formula  symmetry  system  method  remark  result
3C-silicon carbide  F-43m  N_C–C_Si, 3C polytype, charge 0, spin 1/2, about C3v symmetry, nucleus: C with 4 Si at 1.88 to 1.89 Å, 5.12 Å from the atom with the most spin  r2SCAN on HSE06 geometries  in a test radical the isotropic part was over 25% off the all-electron value  isotropic ¹³C hyperfine coupling constant 10.6 MHz; axial component b of the carbon-13 hyperfine tensor (A∥ = a + 2b) 0.11 MHz
carbon  Fd-3m  O_C–Mg_C, charge -1, spin 1/2, about Cs symmetry, nucleus: C with 4 C at 1.53 to 1.54 Å, 3.7 Å from the atom with the most spin, mean of 2 alike  DD-PBE0 on HSE06 geometries  -  isotropic ¹³C hyperfine coupling constant 12.0 MHz; axial component b of the carbon-13 hyperfine tensor (A∥ = a + 2b) 1.46 MHz; spin density integrated over the atom's Voronoi cell 0.011 electrons
Si2N2O  Cmc21  C on N's site next to C on N's site, charge -1, spin 1/2, about C1 symmetry, nucleus: C with 3 Si at 1.75 to 1.76 Å, part of the defect, 2.82 Å from the atom with the most spin  DD-PBE0 on HSE06 geometries  -  isotropic ¹³C hyperfine coupling constant 53.1 MHz; axial component b of the carbon-13 hyperfine tensor (A∥ = a + 2b) 15.2 MHz; spin density integrated over the atom's Voronoi cell 0.166 electrons
alpha-Al2O3  R-3c  C on Al's site next to Ca on Al's site, charge -3, spin 1/2, about C1 symmetry, nucleus: C with 2 O at 1.41 to 1.46 Å, 1 Al at 2.04 Å and 1 Ca at 2.75 Å, part of the defect and with the most spin  r2SCAN on HSE06 geometries  in a test radical the isotropic part was over 25% off the all-electron value  isotropic ¹³C hyperfine coupling constant 376 MHz; axial component b of the carbon-13 hyperfine tensor (A∥ = a + 2b) 87.0 MHz
monoclinic zirconia  P21/c  C_O–C_O, charge +1, spin 1/2, on the O site with 3 Zr at a mean 2.09 Å and the O site with 3 Zr at a mean 2.09 Å, about C1 symmetry, nucleus: C with 1 C at 1.29 Å and 3 Zr at 2.24 to 2.69 Å, part of the defect, 1.29 Å from the atom with the most spin  DD-PBE0 on HSE06 geometries  -  isotropic ¹³C hyperfine coupling constant 6.19 MHz; axial component b of the carbon-13 hyperfine tensor (A∥ = a + 2b) 21.5 MHz; spin density integrated over the atom's Voronoi cell 0.236 electrons